Simulation summary

monoclinic Cd3AlGa2Bi3Te3 (space group Cm) by r2SCAN -> average bond length from Al to its 4 closest atoms 2.744 Å, average bond length from Ga to its 4 closest atoms 2.742 Å
trigonal VHfNbC3 (space group P3m1), (11-20) slab, 9.4-Å-thick slab by r2SCAN -> mean nearest-neighbour (NN) spacing 2.068 Å, height difference between the highest and lowest nuclei in the film 7.935 Å, min. internuclear distance 1.898 Å